Calculated properties

We ran SevenNet-0 (machine-learned potential) on IrCo₅ in C2/m (+0.5% [100] uniaxial strain) and found that its strain-induced change in total energy is 0.211 meV atom⁻¹ and its uniaxial stress (+ tensile, − compressive) is 1.111 GPa.

We ran PET-OMAD-S+D3(BJ) (machine-learned potential) on CdI2-type HfS₂ (+2.25% [11̄00]/[112̄0] shear strain) and found that its strain-induced change in total energy is 1.819 meV atom⁻¹ and its shear stress component is 1.292 GPa.

We ran PET-OMat-S (machine-learned potential) on In₃Ga₄AlAs₈ in Pm (+2% biaxial strain parallel to (001)) and found that its strain-induced change in total energy is 6.966 meV atom⁻¹ and its average in-plane stress (σxx + σyy)/2 (tensile > 0) is 2.137 GPa.

When CsPbBr2Cl in P4/mmm (+1.6% biaxial strain in the (100) plane) is calculated with SevenNet-0+D3(BJ) (machine-learned potential), the strain-induced change in total energy is 3.382 meV atom⁻¹ and the average in-plane stress (σxx + σyy)/2 (tensile > 0) is 0.819 GPa.

We ran PET-OMat-S (machine-learned potential) on PdCoOS in R3m (-1.2% [0001] uniaxial strain) and found that its strain-induced change in total energy is 2.185 meV atom⁻¹ and its uniaxial stress (+ tensile, − compressive) is -4.436 GPa.

We ran PET-OMat-S (machine-learned potential) on an isolated sheet of ordered W₀.₅Mo₀.₅Se₂ (uniaxial strain of +0.8% parallel to the shortest primitive vector) and found that its strain-induced change in total energy is 0.594 meV atom⁻¹ and its in-plane uniaxial stress (+ tensile, − compressive) is 0.744 N/m.

We ran r²SCAN on Cu₃PS₂Se₂ in C2 (+2.25% [100]/[010] shear strain) and found that its strain-induced change in total energy is 1.385 meV atom⁻¹ and its shear stress component is 1.052 GPa.

We ran PET-OMAD-S (machine-learned potential) on Cu₂GaScO₄ in P3̄m1 (+1.8% [112̄0]/[0001] shear strain) and found that its strain-induced change in total energy is 0.224 meV atom⁻¹ and its shear stress component is 0.311 GPa.

When TaW₃ in Ama2 (+2.25% strain along [001], no Poisson relaxation) is calculated with PET-OMat-S (machine-learned potential), the strain-induced change in total energy is 9.895 meV atom⁻¹ and the uniaxial stress (+ tensile, − compressive) is 8.146 GPa.

We ran PET-MAD-S 1.6+D3(BJ) (machine-learned potential) on ordered In₀.₄Ga₀.₆N in C2 (-1% [010] uniaxial strain) and found that its strain-induced change in total energy is 0.515 meV atom⁻¹ and its uniaxial stress (+ tensile, − compressive) is -1.258 GPa.

We ran MACE-MPA-0 (machine-learned potential) on Nb₄MnC₂S₄ in P2/m (+3% [100] uniaxial strain) and found that its strain-induced change in total energy is 7.690 meV atom⁻¹ and its uniaxial stress (+ tensile, − compressive) is 5.309 GPa.

When W7Nb in P-4m2 (+1.6% uniaxial strain along [100]) is calculated with PET-OMat-S (machine-learned potential), the strain-induced change in total energy is 5.733 meV atom⁻¹ and the uniaxial stress (+ tensile, − compressive) is 6.546 GPa.

We ran MACE-MPA-0 (machine-learned potential) on Sr2TiMnO6 in Fm-3m (-1.2% biaxial strain in the (001) plane) and found that its strain-induced change in total energy is 2.259 meV atom⁻¹ and its average in-plane stress (σxx + σyy)/2 (tensile > 0) is -2.949 GPa.

When MgZn4O5 in R3m (+2% biaxial strain in the (10-10) plane) is calculated with rigid-ion Morse (force field), the strain-induced change in total energy is 5.054 meV atom⁻¹ and the average in-plane stress (σxx + σyy)/2 (tensile > 0) is 3.450 GPa.

When In₂SSe₂ in P3̄m1 (+2% biaxial strain parallel to (0001)) is calculated with PET-OMat-S+D3(BJ) (machine-learned potential), the strain-induced change in total energy is 6.916 meV atom⁻¹ and the average in-plane stress (σxx + σyy)/2 (tensile > 0) is 2.215 GPa.

When an isolated sheet of YCI (+1.5% in-plane uniaxial strain perpendicular to the shortest lattice vector) is calculated with PET-MAD-S 1.6 (machine-learned potential), the strain-induced change in total energy is 1.090 meV atom⁻¹ and the in-plane uniaxial stress (+ tensile, − compressive) is 0.985 N/m.